Simulation summary

Within HSE06, a neutral barium interstitial in SrSi2-type BaSi₂ (in the silicon-rich limit, using a cell of 24 atoms) (remark: doubtful: it includes the strain energy of another functional's geometry) is found to have an energy of formation of 5.0 eV.
Within rMS-RPBEl, TaIr₂Ga [#139] is found to have a formation energy from the elements of -0.6 eV per atom.
Within HSE06, lead-site antimony in Cs₂PbCrCl₆ [#87] (on 1 of 4 sublattice sites) is found to have a spin polarization ratio near the Fermi energy of 89.46 %, a total magnetic moment per cell of 17 μB and a highest spin magnetic moment among all atomic sites of 3.736 μB.
Within AM05, Sc₆As₂SeS [#6] (remark: doubtful: it includes the strain energy of another functional's geometry) is found to have a mixing energy relative to Sc₃AsSe and Sc₃AsS in the P21/m structure of 4.797 meV/atom.
A neutral cobalt-site vacancy (next to 4 Co, 4 Ir and 4 Ru) in TaRu₃IrCo₃ [#115] (32 atoms per supercell, pure elements as reference) was studied in r2SCAN+rVV10, where its energy of formation equals 1.8 eV.
Within LDA, ZrNbRu₂ [#225] is found to have a density of states within about 0.4 eV of the Fermi energy of 1.068 states/eV per atom.
Within r2SCAN, silver-site zinc (next to 8 Ag and 4 Au) in AuAg₂ [#70] (on 1 of 16 sublattice sites) is found to have a density of states within about 0.4 eV of the Fermi energy of 0.269 states/eV per atom.
Within PBEsol, Cl substituting for S (site 2 of 3) in Pb2SSe [Pm] (1 in 6) (remark: doubtful) is found to have a substitution energy E_sub of -0.3 eV.